wurtzite aluminium nitride (#186), interstitial As atom, in the q = -1 charge state; HSE06 (partly with r²SCAN force constants) + T-matrix (remark: not checked against measurements; the defect's scattering is probably a little low; a charged defect's resonance can depend on the cell's size; rough, as a distortion around the defect is nearly unstable); lowest resonance frequency in phonon scattering from the phase shifts, including broad resonances 2.0 THz